Calculated properties

Within r2SCAN, Ti segregant at the N-terminated Rh(111)/WC-type TaN(0001) coincidence interface (A = 1.00 nm² per solute, coincidence lattice of 16:13 surface meshes, azimuthal rotation 13.9°, TaN strained by 1.5% and 1.5%) (remark: not checked against measurements; an idealized interface, with no sites tried inside the TaN; the host has moments that may be an artifact; the fracture surfaces are metastable) is found to have a free-surface segregation energy from a substitutional site in bulk Rh (negative if bound) (solute on the Rh fracture surface) of -0.30 eV.